Computed values

ZrS5 in Cmcm by r2SCAN+D3(BJ) => refractive index at 589 nm 2.888, refractive index at 193 nm 1.854, extinction coefficient at 193 nm 2.002
trigonal W3MoMn8 intermetallic in P3m1 by DFT-r2SCAN => refractive index at 589 nm 3.000, refractive index at 193 nm 1.029
rutile ruthenium dioxide by DFT-PBEsol => refractive index at 589 nm 0.687, refractive index at 193 nm 2.287
rhombohedral CrNbO3 (chromium niobium oxide) in R-3c by DFT-r2SCAN => refractive index at 589 nm 1.115, refractive index at 193 nm 1.932, extinction coefficient at 193 nm 1.328